First-principles data

Compound	Space group	Theory	Remark	Formation energy [eV per atom]
Pt₅Au₄	I4/mmm	DFT (LDA)	doubtful: it includes the strain energy of another functional's geometry	0.07
K₂InH₅	P4/mmm	PBEsol+D3(BJ)	-	-0.10
Ba₃Al₂Zn	P4/mmm	DFT-PBEsol	-	-0.07
SrRuPb₂O₆	R-3	DFT-PBEsol	-	-1.45
ordered Ti₂.₅Hf₀.₅Sb	P-4m2	PET-OMat-S (machine-learned potential)	-	-0.34
ZrCu2Ga	Fm-3m	DFT (LDA)	-	-0.35
Sn3Pt2S8Se2	P3m1	r2SCAN+D3(BJ)	-	-0.53
Ag₄SiGeSe₆	Cm	SCAN	doubtful: it includes the strain energy of another functional's geometry	-0.21
VTaNbC₃	P-3m1	PET-OMat-S (machine-learned potential)	-	-0.52
GaB₄As₄Sb	Imm2	DFT (LDA)	-	0.10
Hf₂SnS₄Se₂	Cm	DFT (LDA)	-	-1.27
La₃YO₆	P3m1	LAK	doubtful: it includes the strain energy of another functional's geometry	-3.79